1. CuAu-ordered copper indium disulfide, Te(In), on 1 of 8 sublattice sites: DFT-r2SCAN unit-cell parameter a 3.950 angstrom, lattice parameter c 5.522 angstrom, average of the 4 shortest interatomic distances from the doping site 2.745 angstrom, per-atom volume change ΔV/V_0 1.512 %
2. ZrMoSe4 (space group Cm), sheet, 1 layer: PET-OMAD-S (machine-learned potential) (remark: doubtful: it includes the strain energy of another functional's geometry) formation energy from the elements -0.91 eV/atom